Simulation summary

Within DFT-HSE06, Eu₂Mn(BO₃)₂ (C2/m) is found to have a sizes of the largest moments within atomic spheres (Eu) of 6.81 μB and a sizes of the largest moments within atomic spheres (Mn) of 4.26 μB.
C₆H₈Br₂Cl₄N₄Pd (C2/c) was studied in r2SCAN+rVV10, where its energy above hull equals 184 meV/atom, its cohesive energy equals 4.14 eV/atom and its density equals 2.43 g/cm³.
Within DFT-r2SCAN, CaYPt (P6̄2m) is found to have a site moments (Y) of 0.06 μB.
Within DFT-r2SCAN, CuAg₂Zn₄ (P1) is found to have a states at the Fermi level of 0.24 per eV per atom.
Ca₄Au₃ (R3̄m) was studied in DFT-r2SCAN (remark: metallic, and in good metals electrons carry most of the heat), where its bulk over shear modulus equals 2.62, its longitudinal sound speed equals 3.09 km/s, its transverse sound speed equals 1.56 km/s, its mean sound speed equals 1.75 km/s, its Debye temperature equals 174 K and its minimum lattice thermal conductivity equals 0.39 W/(m K).
ScPd₅Au₆ (Immm) was studied in DFT-r2SCAN, where its mean interband ε2 from 800 to 2500 nm equals 31.
Within r2SCAN+rVV10 shifted to the HSE06 gap, GeSb2Se4 (R3m) is found to have a refractive index at long wavelengths of 5.64, an electronic permittivity of 31.8, a refractive index at 589 nm of 5.35, a birefringence at long wavelengths of 0.428, a birefringence at 589 nm of 0.670 and an onset of direct absorption at 1 per μm of 0.33 eV.
TiPt5Sb (P4/mmm) was studied in DFT-r2SCAN, where its colour CIELAB (L*) equals 85, its colour CIELAB (a*) equals -3, its colour CIELAB (b*) equals 0.00 and its colour CIELAB (C*) equals 3.
Within r2SCAN+rVV10, Li₃PmHo₂Te₆ (C2/m) is found to have a distance to the next valence band of 0.00 eV.
LaMgNiFeO₆ (Pc) was studied in r2SCAN+U, where its bulk modulus equals 171 GPa.
Within DFT-HSE06, Na₂TeI₆ (R3̄) is found to have a computed band gap of 2.57 eV.
AuIn₃O₆ (P1̄) was studied in r2SCAN shifted to the HSE06 gap, where its refractive index at 589 nm (at 32° from a) equals 2.10, its refractive index at 589 nm (at 20° from c) equals 2.41 and its refractive index at 589 nm (at 8° from b) equals 2.51.
Within DFT-r2SCAN, SrFePtO6 (P312) is found to have an electrons per atom (filled shells, Fe 3d) of 5.7, a band centre from the valence band top (filled shells, Fe 3d) of -4.29 eV, an electrons per atom (filled shells, Pt 5d) of 7.3, a band centre from the valence band top (filled shells, Pt 5d) of -4.47 eV, an electrons per atom (filled shells, O 2p) of 4.9 and a band centre from the valence band top (filled shells, O 2p) of -3.22 eV.
Within r2SCAN+SOC, NbTeBr₃ (P2/c) is found to have a valence spin splitting of 0.00 meV, a valence spin splitting coefficient α of 0.00 eV Å, a conduction spin splitting of 0.00 meV and a conduction spin splitting coefficient α of 0.00 eV Å.
LaRuGe (P4/nmm) was studied in DFT-r2SCAN, where its states at the Fermi level equals 0.81 per eV per atom.
AgCr3O8 (C2/m) was studied in r2SCAN+U, where its elastic constant (C44) equals 26.1 GPa, its elastic constant (C55) equals 31.2 GPa, its elastic constant (C66) equals 33.4 GPa, its elastic constant (C15) equals 16.8 GPa, its elastic constant (C25) equals 10.7 GPa and its elastic constant (C35) equals 14.3 GPa.
Within DFT-r2SCAN, TlBaScF₆ (P312) is found to have a mean Bader basin volume (Tl) of 30.3 Å³, a mean Bader basin volume (Ba) of 27.4 Å³, a mean Bader basin volume (Sc) of 8.2 Å³ and a mean Bader basin volume (F) of 17.4 Å³.
Sc₃CoPt₂ (Cmmm) was studied in DFT-r2SCAN, where its magnetic moment equals 0.18 μB/atom.
Within r2SCAN+rVV10, C₁₆H₂₄Br₂O₈ (P1̄) is found to have an energy above hull of 201 meV/atom, a cohesive energy of 4.50 eV/atom and a density of 1.78 g/cm³.
C14H32N6 (P-1) was studied in r2SCAN+rVV10 shifted to the HSE06 gap, where its onset of direct absorption at 1 per μm equals 5.40 eV, its computed onset above band gap equals 0.20 eV, its onset of direct absorption at 10 per μm equals 5.53 eV, its direct absorption at 589 nm equals 0.00 per μm and its efficiency of an ideal solar cell 0.5 μm thick by direct absorption equals 0.0 %.
Within r2SCAN+U, Ba₂MnScO₆ (Fm3̄m) is found to have a formation energy of -2.86 eV/atom.
Within DFT-r2SCAN, RbAuH4 (C2/c) is found to have an electron density of states mass of 1.8 m_e, an effective density of conduction states at 300 K of 6.2e+19 per cm³, a distance to the next conduction band of 0.84 eV, a hole mass of 1.0 m_e, a hole density of states mass of 1.3 m_e and an effective density of valence states at 300 K of 3.6e+19 per cm³.
Within r2SCAN+U, Rb₂MnU₃O₁₁ (R3̄c) is found to have a bulk modulus of 106 GPa.
Within DFT-r2SCAN, HfCrRuAl (F4̄3m) is found to have a cohesive energy with spin-orbit coupling of 5.38 eV/atom.